DFT results

MACE-MPA-0 (machine-learned potential) gives a Cl-on-Se substitution (ClSe) in TaMo3S6Se2 (P-6m2, no. 187) (on 1 of 8 sublattice sites) (remark: doubtful: it includes the strain energy of another functional's geometry) a substitution energy of -0.62 eV. rMS-RPBEl gives a Se-on-Cl substitution (SeCl) in K4HClBr2 (P2/m, no. 10) (on 1 of 4 sublattice sites) (remark: doubtful: it includes the strain energy of another functional's geometry) a substitution energy of 3.01 eV. r2SCAN meta-GGA predicts that Hg substituting for In (site 1 of 3) in In5Al2As7 (I-4m2) (1 in 10) has a substitution energy of 1.50 eV. HSE06 hybrid DFT predicts that Ag substituting for Au (site 1 of 3) in Ca3Au4 (R-3) (1 in 16) has a substitution energy of 0.80 eV.